Task: estimate the DFT (r2SCAN) result for interstitial Pt in amorphous Si2N2O (charge state q = -1, lowest-energy site per supercell, averaged over supercells) (remark: this method missed its lab check; a learned potential made the glass).
Answer: minimum interatomic distance to Pt 2.23 Å